Calculated properties

Al2O3/Al0.25Ga0.75N(0001) stack, Ga atom (bonded to 3 N at 1.97 to 2.01 Å; 1.9 Å from the defect's centre; 5.9 Å into the Al0.25Ga0.75N from the interface at the Ga face (0001) of Al0.25Ga0.75N) at an N vacancy (charge 0; spin moment 1 μB; 6.1 Å into the Al0.25Ga0.75N from the interface at the N face (000-1) of Al0.25Ga0.75N) in a stack; PBEsol ΔSCF on HSE06 geometries (remark: atoms' shifts narrowly missed their lab check; one small model of the interface; the glass has partly ordered; the mean of any spin-split line); core-level Ga 2p binding-energy shift (relative to the same atom without the defect) -0.44 eV
beta-Ga2O3 [C2/m], C on O's site next to Ge on Ga's site, charge +1, on the O site with 3 Ga at 1.84 to 1.94 Å and the Ga site with 4 O at 1.84 to 1.87 Å, atom: Ga with 5 O at 1.95 to 2.20 Å and 1 C at 2.00 Å, 2.0 Å from the defect; r²SCAN ΔSCF (remark: such values missed their lab check, which had only other elements); core-level Ga 2p binding-energy shift (relative to the same site in the perfect crystal) -0.08 eV; core-level Ga 2p binding-energy shift (relative to the mean over Ga's sites in the perfect crystal) -0.12 eV; initial-state part of the Ga 2p shift (relative to the same site in the perfect crystal) 0.14 eV; final-state (screening) part of the Ga 2p shift (relative to the same site in the perfect crystal) -0.22 eV
a-Al2O3 on a-InGaZnO4, Ga atom (bonded to 4 O at 1.88 to 2.15 Å and 1 N at 2.04 Å; bonded to the added N; 1.1 Å into the amorphous InGaZnO4 from the interface) at an O vacancy with added N (charge +1; 0.1 Å into the amorphous InGaZnO4 from the interface) in a stack; HSE06 ΔSCF (remark: atoms' shifts narrowly missed their lab check; one small model of the interface; includes a wider rearrangement of the stack); core-level Ga 2p binding-energy shift (relative to the mean line inside the amorphous InGaZnO4 without the defect) 0.49 eV
non-crystalline InGaZnO4, Ga atom (neighbours O at 1.85, 1.86 and 1.97 Å; H at 1.55 Å; nearest metal Ga at 2.99 Å; 1.55 Å from the defect) at interstitial H (charge -1; as H on metal; nearest metals Ga at 1.6 Å, Zn at 2.9 Å, Ga at 3.2 Å, In at 3.2 Å and Ga at 3.3 Å); LAK ΔSCF on r²SCAN geometries (remark: not checked against measurements; a learned potential made the glass; usually not the lowest form at this charge; without the cell's charged background, about 0.2 eV higher per unit of positive charge); core-level Ga 2p binding-energy shift (relative to its element's mean in the defect-free film) -0.20 eV